Computed values

gas-phase reaction Ag(OtBu) → Ag(OH) + Me2C=CH2 by CCSD(T)//PBE0-D3(BJ) (remark: not checked against measurements) => reaction enthalpy at 298 K 68.5 kJ/mol
gas-phase reaction InCp3 + H2O → InCp2(OH) + CpH by PBE0-D3(BJ) (remark: not checked against measurements) => reaction enthalpy at 298 K 25.9 kJ/mol, reaction entropy at 298 K and 1 bar 8 J/(mol K)
the gas-phase protolysis AlF3 + CH3OH → Al(CH3O)F2 + HF by PW6B95-D3(BJ)//ωB97X-D3(BJ) => reaction enthalpy at 298 K 41.0 kJ/mol
gas-phase ligand exchange Ir(MeCp)(chd) + AlCl3 → Ir(chd)Cl + Al(MeCp)Cl2, chd: 1,3-cyclohexadiene by ωB97M-V//ωB97X-D3(BJ) (remark: not checked against measurements) => reaction enthalpy at 298 K 157.3 kJ/mol, Gibbs energy of reaction at 100 °C and 1 bar 145.8 kJ/mol, Gibbs energy of reaction at 200 °C and 1 bar 143.1 kJ/mol, Gibbs energy of reaction at 300 °C and 1 bar 140.4 kJ/mol, Gibbs energy of reaction at 400 °C and 1 bar 137.8 kJ/mol
the gas-phase addition RuO4 + HCHO → RuO2(HCOO)(OH) by ωB97M-V//ωB97X-D3(BJ) (remark: not checked against measurements) => reaction enthalpy at 298 K -325.0 kJ/mol, Gibbs energy of reaction at 100 °C and 1 bar -274.7 kJ/mol, Gibbs energy of reaction at 200 °C and 1 bar -261.1 kJ/mol, Gibbs energy of reaction at 300 °C and 1 bar -247.6 kJ/mol, Gibbs energy of reaction at 400 °C and 1 bar -234.4 kJ/mol
gas-phase silylation IrCp(CO)2 + SiH4 → Ir(SiH3)(CO)2 + CpH by PW6B95-D3(BJ)//ωB97X-D3(BJ) (remark: not checked against measurements) => reaction enthalpy at 298 K 143.2 kJ/mol
gas-phase reaction MoCl4 → MoCl3 + Cl by ωB97M-V//PBE0-D3(BJ) => reaction enthalpy at 298 K 322.0 kJ/mol
exchange reaction Si(OCH3)4(g) + BH3(g) → SiH(OCH3)3(g) + BH2OCH3(g) by r2SCAN-D4//ωB97X-D3(BJ) (remark: not checked against measurements) => reaction enthalpy at 298 K -35.4 kJ/mol
the gas-phase reaction Ir(EtCp)(chd) → Ir(cyclo[C(CH2)CHCHCHCH])(chd) + CH3, chd: 1,3-cyclohexadiene by r2SCAN+rVV10//PBE0-D3(BJ) (remark: not checked against measurements) => reaction enthalpy at 298 K 298.9 kJ/mol
gas-phase reaction MgCp2 + HF → MgCpF + CpH by CCSD(T)//PBE0-D3(BJ) (remark: not checked against measurements) => reaction enthalpy at 298 K -26.6 kJ/mol
exchange reaction Pt(CH2CHCH2)2(g) + AlCl3(g) → Pt(CH2CHCH2)Cl(g) + Al(CH2CHCH2)Cl2(g) by r2SCAN-D4//ωB97X-D3(BJ) (remark: not checked against measurements) => reaction enthalpy at 298 K 111.2 kJ/mol
gas-phase ligand exchange Hf(N(CH3)2)4 + AlH3 → HfH(N(CH3)2)3 + AlH2(N(CH3)2) by r2SCAN-D4//ωB97X-D3(BJ) (remark: not checked against measurements) => reaction enthalpy at 298 K -7.6 kJ/mol
gas-phase oxidative addition Ir(C2H4)(acac) + H2 → IrH2(C2H4)(acac), acac: acetylacetonate by ωB97M-V//ωB97X-D3(BJ) (remark: this method missed its lab check on transition metals' reaction enthalpies) => reaction enthalpy at 298 K -174.4 kJ/mol, Gibbs energy of reaction at 100 °C and 1 bar -128.7 kJ/mol, Gibbs energy of reaction at 200 °C and 1 bar -116.3 kJ/mol, Gibbs energy of reaction at 300 °C and 1 bar -103.8 kJ/mol, Gibbs energy of reaction at 400 °C and 1 bar -91.3 kJ/mol
gas-phase ligand exchange MoH2Cp2 + SiH2Cl2 → MoHCp2Cl + SiH3Cl by r2SCAN-D4//ωB97X-D3(BJ) (remark: not checked against measurements) => reaction enthalpy at 298 K 32.7 kJ/mol
gas-phase oxidative addition Ru(C2H5)Cp(CO) + SiH4 → RuH(C2H5)(SiH3)Cp(CO) by ωB97M-V//ωB97X-D3(BJ) (remark: this method missed its lab check on transition metals' reaction enthalpies; the bond is only partly broken in the product) => reaction enthalpy at 298 K -86.6 kJ/mol, Gibbs energy of reaction at 100 °C and 1 bar -31.3 kJ/mol, Gibbs energy of reaction at 200 °C and 1 bar -16.4 kJ/mol, Gibbs energy of reaction at 300 °C and 1 bar -1.6 kJ/mol, Gibbs energy of reaction at 400 °C and 1 bar 13.1 kJ/mol
gas-phase abstraction Ru(CH2CHCHCH2)(PhEt) + CH3 → Ru(cyclo[C(CHCH3)CHCHCHCHCH])(CH2CHCHCH2) + CH4, PhEt: ethylbenzene by r2SCAN-D4//ωB97X-D3(BJ) (remark: the same calculation in ωB97M-V missed its lab check on transition metals' reaction enthalpies) => reaction enthalpy at 298 K -70.5 kJ/mol
the gas-phase silylation Ga(C2H5)3 + SiH4 → Ga(C2H5)2(SiH3) + C2H6 by PBE0-D3(BJ)//ωB97X-D3(BJ) (remark: not checked against measurements) => reaction enthalpy at 298 K -41.5 kJ/mol
gas-phase reaction HiPr-amd → CH3CH(CH3)NHC(CH3)NH + CH3CHCH2, HiPr-amd: N,N'-diisopropylacetamidine by CCSD(T)//PBE0-D3(BJ) (remark: not checked against measurements) => reaction enthalpy at 298 K 72.4 kJ/mol
vapor-phase oxidative addition (OA) step Rh(CH2CHCH2)(CO)2 + SiH2Cl2 → Rh(CH2CHCH2)(SiH2Cl)Cl(CO)2 by r2SCAN-D4//ωB97X-D3(BJ) (remark: the same calculation in ωB97M-V missed its lab check on transition metals' reaction enthalpies; a species has a lower, rearranged form) => reaction enthalpy at 298 K 15.3 kJ/mol
gas-phase formation of Zn(SiH3)Cl and SiH3Cl from ZnCl2 and Si2H6 by silylation by CCSD(T)//ωB97X-D3(BJ) (remark: not checked against measurements) => reaction enthalpy at 298 K 2.1 kJ/mol
gas-phase reaction Y(NHtBu)3 → Y(NH2)(NHtBu)2 + Me2C=CH2 by ωB97M(2)//PBE0-D3(BJ) (remark: not checked against measurements) => reaction enthalpy at 298 K 68.4 kJ/mol
reaction of SiH(CH3)3 with HCl to form SiCl(CH3)3 and H2 in the gas phase by PW6B95-D3(BJ)//ωB97X-D3(BJ) => reaction enthalpy at 298 K -103.5 kJ/mol
gas-phase reaction Si(OMe)4 → SiH(OMe)3 + HCHO by ωB97M(2)//PBE0-D3(BJ) (remark: not checked against measurements) => reaction enthalpy at 298 K 203.6 kJ/mol
reaction of AlF3 with N2H4 to form Al(NH2NH)F2 and HF in the gas phase by PBE0-D3(BJ)//ωB97X-D3(BJ) => reaction enthalpy at 298 K 61.4 kJ/mol